| Formula | Symmetry | Case | Functional | Remark | Result |
|---|---|---|---|---|---|
| HfCp(NMe2)3 adsorbed on bare monoclinic ZrO2(-111) | - | undissociated, 0.75 molecules/nm² | RPBE-D3//r2SCAN+rVV10 | not checked against measurements | adsorption energy (negative if bound) -1.90 eV |
| all-amorphous Al2O3-on-SiO2 stack | - | O atom (bonded to 1 Si at 1.61 Å and 1 Al at 1.74 Å with an angle of 132°; 5.3 Å from the defect's centre; 0.5 Å into the amorphous Al2O3 from the interface) at an O vacancy (charge 0; 0.6 Å into the amorphous Al2O3 from the interface) in a stack | PBEsol ΔSCF on HSE06 geometries | atoms' shifts narrowly missed their lab check; one small model of the interface | ΔBE(O 1s) vs. the interior mean of defect-free amorphous Al2O3 -0.07 eV; initial-state component of the O 1s binding-energy shift, referenced to the average peak position inside the pristine a-Al2O3 -0.19 eV; O 1s final-state shift, referenced to the mean peak position in the interior of the pristine amorphous Al2O3 0.12 eV |
| amorphous phase of In-Ga-Zn-O with 2:1:1 cation stoichiometry | - | O atom (bonded to 3 In at 2.04 to 2.11 Å), quenched structure 6, no defects | DFT (r2SCAN) | such values missed their lab check; a learned potential made the glass | ¹⁷O C_Q 5.03 MHz; EFG asymmetry parameter η 0.28 |
| gas-phase ligand exchange AlH(CH3)2 + AlH3 → AlH2(CH3) + AlH2(CH3) | - | - | ωB97X-D3(BJ) | - | R_Al–C (reacting bond in reactant 1) 1.95 Å; MBO(Al–C) for the reacting bond in the first reactant 1.06; first reactant's Hirshfeld charge on aluminum 0.55 e; internuclear distance of the reacting Al–H bond in the second reactant 1.59 Å; second-reactant Mayer bond order for the Al–H bond that undergoes reaction 0.95; aluminum partial charge in reactant 2 (Hirshfeld scheme) 0.49 e |
| RbTe2O6 | Fd-3m | r2SCAN structure | DFT (r2SCAN) | its Fermi surface is small, so slight doping could change this greatly | ρ₀λ figure of merit in the constant-mean-free-path approximation 151 ×10⁻¹⁶ Ω m² |
| organosilicate glass (SiCOH) with one methyl group to each Si (modelled as Si22C22O33H66) | - | reaction Si-O + HBr → Si-Br + H-O of one molecule with one Si-O bond, at one 1.63 Å bond picked as typical, with the attacked Si bonded to 3 O and 1 C, and the leaving O to 2 Si at an angle of 130° to the bond | r2SCAN+rVV10 | the glass is a bond-switching model | zero-point vibrational energy correction for the pre-reactive complex with respect to the separated molecule and glass 0.05 eV; zero-point energy correction to the reaction energy (relative to the free gas and the empty glass) 0.13 eV |
| Sc-substituted polar orthorhombic Hf0.5Zr0.5O2 with Sc on 6.25% of cation sites and 1.56% of the O sites vacant to compensate it | - | (001)-oriented film, ε = -3% (biaxial), one Hf15Zr15Sc2O63 special quasirandom structure, monodomain, x1 along the long cell axis, x3 along P referenced to fluorite | r2SCAN+rVV10 | not checked against measurements | C11 465 GPa; C22 401 GPa; C33 439 GPa; C23 165 GPa; C13 149 GPa; C12 225 GPa |
| an extra Si atom in amorphous Ti42C17N41 | - | relaxed from the largest voids, mean over sites | PBEsol on r2SCAN geometries | not checked against measurements; a learned potential made the glass | heat of solution relative to bulk Si -0.22 eV |